First-principles data

Formula; System; Method; Remark; Quadrupole coupling C_Q of ¹⁷O [MHz]; Field-gradient asymmetry η
amorphous Ga-Zn-O with Ga:Zn = 2:1; O atom (bonded to 2 Ga and 1 Zn at 1.84 to 1.95 Å), melt-quench model no. 3, without defects; r²SCAN; "such values missed their lab check; a learned potential made the glass"; 5.14; 0.03
amorphous In-Ga-Zn-O (In:Ga:Zn = 1:2:1); O atom (bonded to 3 Ga at 1.85 to 2.05 Å), melt-quench model no. 8, without defects; r²SCAN; "such values missed their lab check; a learned potential made the glass"; 5.89; 0.89
amorphous In-Ga-Zn-O (In:Ga:Zn = 2:1:3); "O atom (bonded to 1 In, 1 Ga and 2 Zn; 2.50 Å from the defect) at an O vacancy holding two H (charge +2; as one H on metal and a hydroxyl; the missing O was bonded to 3 In and 1 Zn; nearest metals In at 2.1 Å, In at 2.1 Å, Zn at 2.5 Å, In at 2.6 Å and Zn at 3.2 Å)"; r²SCAN; "such values missed their lab check; a learned potential made the glass"; -1.97; 0.84
amorphous In-Ga-Zn-O (In:Ga:Zn = 2:3:1); O atom (bonded to 2 Ga and 1 Zn at 1.82 to 2.04 Å), melt-quench model no. 6, without defects; r²SCAN; "such values missed their lab check; a learned potential made the glass"; 5.54; 0.15